Calculated properties

Within RPBE, the (101) surface of Pr5InAs4 (space group Cmcm) is found to have a hydrogen adsorption energy calculated with the RPBE functional of -0.27 eV.